Computed values

DFT-HSE06 predicts that Al2VO4 (Imma) has an E_f of -2.93 eV atom⁻¹. DFT-r2SCAN predicts that CuPt2O4 (P42/mmc) has an E_f of -0.61 eV atom⁻¹. r2SCAN+rVV10 predicts that Sn2Mo3O8 (P3m1) has an E_f of -1.82 eV atom⁻¹. r2SCAN+rVV10 gives Ba2(OH)4·3H2O (Pm) an E_f of -1.53 eV atom⁻¹. r2SCAN+D4 gives Sb3AsS6 (Pmc21) an E_f of -0.26 eV atom⁻¹. r2SCANh gives Ca3Lu2Ge3O12 (Ia-3d) an E_f of -2.94 eV atom⁻¹. DFT-r2SCAN gives Sc3ZrAs3S (P4/mmm) an E_f of -1.66 eV atom⁻¹. DFT-PBEsol predicts that cubic magnesium hexafluorozirconate has an E_f of -3.69 eV atom⁻¹.